LiK2P in Cmcm by hybrid DFT (HSE06) -> theoretical least direct gap 1.87 eV, theoretical band gap with spin-orbit coupling 1.61 eV
titanium(III) oxychloride in Pmmn by r2SCAN+U+rVV10 -> mean spins with what they induce (Ti) 1 μB
GaZnAg5 in P4/mmm by DFT (r2SCAN) -> colour CIELAB (L*) 95, colour CIELAB (a*) -3, colour CIELAB (b*) 8, colour CIELAB (C*) 8
Cd3RuY10 in P6_3/mmc by DFT (r2SCAN) -> formation energy -0.29 eV/atom